[PBE+U] Ca4GdAu2 (No. 2): magnetic moment per atom = 0.00 Bohr magnetons per atom
[PBE] TiBiCo2O6 (No. 146): magnetic moment per atom = 0.30 Bohr magnetons per atom
[PBE] CuFeSe2 (P3m1), -1.5% biaxial strain in the (0001) plane: magnetic moment per atom = 0.89 Bohr magnetons per atom
[PBE+U] CsRbV2F10 (No. 26): magnetic moment per atom = 0.00 Bohr magnetons per atom
[PBE+U] Eu3Ni3Sb4 (I-43d): magnetic moment per atom = 0.00 Bohr magnetons per atom
[PBE+rVV10L] MnTiAsBi (No. 156): magnetic moment per atom = 0.87 Bohr magnetons per atom
[WC] manganese telluride (No. 194): magnetic moment per atom = 0.00 Bohr magnetons per atom
[revPBE] CsCl-type VFe, -1.5% isotropic strain within the (001) plane: magnetic moment per atom = 0.40 Bohr magnetons per atom [expt.: unstrained VFe (CuZn type, Pm-3m): saturation moment per atom 0.49 μB (0 K, ordered state)]
[PBE] Zr6Ni16SiAs6 (No. 225): magnetic moment per atom = 0.00 Bohr magnetons per atom
[BLYP+U] NiHgF3 (Pm-3m), spins alternating (001) planes: magnetic moment per atom = 0.00 Bohr magnetons per atom
[PBE] iron (No. 225) (remark: doubtful): magnetic moment per atom = 0.00 Bohr magnetons per atom [expt.: Fe (α, bcc, Im-3m): saturation moment per atom 2.216 μB]
[PBE] ZrFeAs (Pnma): magnetic moment per atom = 0.00 Bohr magnetons per atom
[PBE+U] RbCoAsO4 (No. 33): magnetic moment per atom = 0.43 Bohr magnetons per atom
[PBE] TiNb3Ni12 (No. 25): magnetic moment per atom = 0.00 Bohr magnetons per atom
[PBE] FeCoB2 (No. 38), uniaxial strain ε = -2% along [100]: magnetic moment per atom = 0.23 Bohr magnetons per atom
[r2SCAN] InVTe4 (P2/m): magnetic moment per atom = 0.23 Bohr magnetons per atom